DFT results

HSE06@PBE run on WSeTe, sheet finished: CBM depth below vacuum = 3.3 eV
PBE run on PbO, nanosheet finished: CBM depth below vacuum = 1.9 eV
HSE06 run on W2Mo2S7Se, sheet, +1% biaxial strain in its plane (remark: doubtful) finished: CBM depth below vacuum = 4.0 eV
PBEsol run on Hf4ZrSe10, nanosheet, biaxially strained in plane by +1.2% finished: CBM depth below vacuum = 5.1 eV